Formula, Space group, Theory, Largest screened d-shell local moment in the paramagnetic phase [μ_B], Largest equal-time local magnetic moment of any d shell [μ_B], Mass enhancement factor
LaCu₂O₄, I4₁/a, PBEsol+DMFT, 0.306, 0.863, 2.106
TaRh, P2₁/m, PBEsol+DMFT, 0.031, 1.257, 1.037